Simulation summary

Q: What does vdW-DF give for ZrSnS3Se in P3m1, no. 156 (uniaxial strain ε = -0.75% along [1-100])?
A: The hole effective mass mh* harmonically averaged over directions is 0.308 m_e.

Q: What does rev-vdW-DF2 give for GeBi2Sb2Te7 in P3m1, no. 156 (under biaxial strain of -1.5% in the (0001) plane)?
A: The hole effective mass mh* harmonically averaged over directions is 0.065 m_e, the strain energy per atom is 3.203 meV atom⁻¹ and the direction-averaged in-plane stress σip (positive for tension) is -1.055 GPa.

Q: What does GGA-PBEsol give for Si5GeN8 in Cc (-2.4% uniaxial strain along [100]) (remark: doubtful)?
A: The hole effective mass mh* harmonically averaged over directions is 1.424 m_e.

Task: estimate the GGA-PBE result for Ca5ZnO6 in P-3m1, no. 164.
Answer: hole effective mass mh* harmonically averaged over directions 0.919 m_e

Q: What does GGA-PBEsol give for W2CrTeO12 in Imm2, no. 44 (remark: doubtful)?
A: The hole effective mass mh* harmonically averaged over directions is 2.433 m_e.

Task: estimate the PBE+D3(BJ) result for W4Se5Te3 in Cm, no. 8 (under biaxial strain of +1.6% in the (100) plane).
Answer: hole effective mass mh* harmonically averaged over directions 0.901 m_e, strain energy per atom 6.503 meV atom⁻¹ and direction-averaged in-plane stress σip (positive for tension) 2.996 GPa

Task: estimate the GGA-PBE result for beta-Ge3N4 in P63/m (+2.25% uniaxial strain along [1-100]) (remark: doubtful).
Answer: hole effective mass mh* harmonically averaged over directions 5.491 m_e

Q: What does DFT-LDA give for Na3LiI4 in P-43m, no. 215?
A: The hole effective mass mh* harmonically averaged over directions is 1.129 m_e.